First-principles data

Crystal & Case & Method & Remark & Result \\
\hline
non-crystalline Ga2O3 & Ga atom (bonded to 4 O at 1.83 to 1.88 Å) (the lower in coupling of 2 such), defect-free, melt-quenched sample 5 & HSE06 on r2SCAN geometries & such values missed their lab check; a learned potential made the glass & quadrupole coupling C_Q of ⁷¹Ga 10.6 MHz \\
amorphous In-Ga mixed oxide with a molar In-to-Ga ratio of 1:5 & Ga atom (bonded to 4 O at 1.82 to 1.95 Å), defect-free, melt-quenched sample 8 & HSE06 on r2SCAN geometries & such values missed their lab check; a learned potential made the glass; the sign means little, as η is near 1 & quadrupole coupling C_Q of ⁷¹Ga 23.3 MHz \\
amorphous In-Ga mixed oxide with a molar In-to-Ga ratio of 1:2 & Ga atom (bonded to 4 O; to 5 O without the defect; 3.03 Å from the defect) at an O vacancy holding one H (charge +1; as H on metal; the missing O was bonded to 1 In and 3 Ga; nearest metals Ga at 1.9 Å, Ga at 1.9 Å, Ga at 2.4 Å, In at 2.7 Å and Ga at 3.2 Å) & DFT (r2SCAN) & such values missed their lab check; a learned potential made the glass & quadrupole coupling C_Q of ⁷¹Ga -17.3 MHz; field-gradient asymmetry η 0.72 \\
amorphous In-Ga-Zn oxide (In:Ga:Zn = 1:4:1) & Ga atom (neighbours O at 1.89, 1.93, 1.98, 1.99 and 2.00 Å; nearest metal Ga at 2.86 Å; 2.42 Å from the defect) at interstitial H (charge +1; as a hydroxyl; nearest metals Ga at 2.4 Å, In at 2.8 Å, Ga at 2.8 Å, Ga at 3.0 Å and In at 3.1 Å) & DFT (r2SCAN) & such values missed their lab check; a learned potential made the glass & quadrupole coupling C_Q of ⁷¹Ga 12.2 MHz; field-gradient asymmetry η 0.64 \\
amorphous Ga-Zn oxide (Ga:Zn = 5:1) & Ga atom (bonded to 6 O at 1.91 to 2.10 Å), defect-free, quenched sample 3 & HSE06 on r2SCAN geometries & such values missed their lab check; a learned potential made the glass & quadrupole coupling C_Q of ⁷¹Ga 17.2 MHz \\
amorphous In-Ga-Zn oxide (In:Ga:Zn = 2:3:1) & Ga atom (bonded to 4 O at 1.83 to 1.86 Å) (the 2nd highest in coupling of 3 such), defect-free, quenched sample 7 & DFT (r2SCAN) & such values missed their lab check; a learned potential made the glass & quadrupole coupling C_Q of ⁷¹Ga 11.8 MHz; field-gradient asymmetry η 0.24 \\
amorphous Ga-Zn mixed oxide with a molar Ga-to-Zn ratio of 2:1 & Ga atom (bonded to 4 O at 1.80 to 1.88 Å) (the higher in coupling of 2 such), defect-free, melt-quenched sample 4 & DFT (r2SCAN) & such values missed their lab check; a learned potential made the glass & quadrupole coupling C_Q of ⁷¹Ga 11.9 MHz; field-gradient asymmetry η 0.33 \\